At the HSE level, NiPdY4 (C2/c, #15) (remark: doubtful: it includes the strain energy of another functional's geometry) shows a formation energy of -0.44 eV per atom.
According to PET-OMat-S (machine-learned potential), CGe5Si8Sn2 (Pm, #6) has a formation energy of 0.23 eV per atom.
According to LDA, CaHPZn (R-3m, #166) (remark: doubtful: it includes the strain energy of another functional's geometry) has a formation energy of -0.80 eV per atom.
According to MACE-MPA-0 (machine-learned potential), TaNbMo2Se8 (Cm) (remark: doubtful: it includes the strain energy of another functional's geometry) has a formation energy of -0.73 eV per atom.
According to HSE, ordered Ga0.2Al0.8As0.6Sb0.4 (I-4m2, #119) has a formation energy of -0.42 eV per atom.
According to mBEEF, CGe2Si2Sn3 (Cm, #8) (remark: doubtful: it includes the strain energy of another functional's geometry) has a formation energy of 0.32 eV per atom.
According to mBEEF, Al2Ga2NP3 (R3m, #160) (remark: doubtful: it includes the strain energy of another functional's geometry) has a formation energy of -0.57 eV per atom.
According to PET-MAD-S 1.6 (machine-learned potential), AgCu3S8Sb4 (Pm, #6) has a formation energy of -0.32 eV per atom.
According to r²SCAN, ordered Cs2K0.5Na0.5As (P-6m2, #187) has a formation energy of -0.45 eV per atom.
At the optB88-vdW level, WVS4 (Pmma) (remark: doubtful: it includes the strain energy of another functional's geometry) shows a formation energy of -1.05 eV per atom.
According to WC, CrSi2-type Ge2Ta (remark: doubtful: it includes the strain energy of another functional's geometry) has a formation energy of -0.27 eV per atom.
At the r2SCAN+SOC level, Ag7Cu2 (C2/m) shows a formation energy of 0.05 eV per atom.
At the HSE level, Al2AuTi (P4/mmm, #123) shows a formation energy of -0.53 eV per atom.
According to HSE, Au3In2Ni2Pd2 (Cm, #8) has a formation energy of -0.25 eV per atom.
According to HSE, V2WSi3Ge3 (C2) has a formation energy of -0.25 eV per atom.
At the TM level, Hf2Si (P-62m, #189) shows a formation energy of -0.78 eV per atom. Measurements on Hf2Si (I4/mcm) find a formation enthalpy of -190 kJ/mol (298 K).